| formula | space group | case | method | mean transverse strain [%] |
|---|---|---|---|---|
| trigonal lithium tin fluoride (Li2SnF6) | P-31m, trigonal | uniaxial strain ∥ [11-20]: -0.5% | DFT-PBE | 0.124 |